Task: estimate the HSE06 result for Y$_2$TaNbO$_8$ (space group C2).
Answer: calculated E$_{gap}$ 5.23 eV

Q: What does PBEsol give for Mg$_2$Cu$_3$O$_5$ (space group Imm2)?
A: The atomic volume is 11.4 A^3/atom.

Q: What does MACE-MPA-0 (machine-learned potential) give for a two-dimensional (2D) nanosheet of WMoS$_4$ (uniaxial strain ε$_{yy}$ = -1%, y in-plane and ⊥ shortest lattice vector)?
A: The E$_{strain}$ is 1.390 meV/atom and the σ$_{2D}$ (uniaxial, tensile positive) is -1.499 N/m.

Task: estimate the PBEsol result for Si8C7Ge (space group Pm) (+1.5% uniaxial strain along [010]).
Answer: average DOS within approximately ±0.4 eV of the Fermi level 0.077 states/eV per atom, E$_{strain}$ 2.672 meV/atom and applied uniaxial stress (σ > 0 for tension) 4.965 GPa

Task: estimate the RPBE result for CsLaNb$_2$O$_7$ (space group P4/mmm) (under uniaxial strain of +2% in the [100] direction, other dimensions fixed).
Answer: m$_e$* 0.51 mₑ

Task: estimate the PBE result for B2 CeMg (space group Pm-3m).
Answer: average Fermi velocity 0.908 10⁵ m/s, elastic stiffness c12 30.49 GPa, elastic stiffness c44 39.84 GPa, largest on-site spin moment 0.738 Bohr magnetons, G$_{Hill}$ 21.36 GPa and Young's modulus (Voigt–Reuss–Hill average) 52.70 GPa
Experimentally, it has an ordered moment of 1.85 μB (CsCl type, for Ce, 4.2 K).

Q: What does PBEsol give for Mn$_2$AuZn (space group P4/mmm) (under uniaxial strain of +2% in the [110] direction, other dimensions fixed)?
A: The ⟨d$_{NN}$⟩ is 2.634 Å, the smallest first-neighbour distance of manganese is 2.612 Å and the longest center-to-vertex distance in the Mn coordination polyhedron is 3.202 Å.

Q: What does HSE06+D3(BJ)-ATM give for In$_2$AlGaSb$_3$As (space group Cm)?
A: The calculated E$_{gap}$ is 0.67 eV.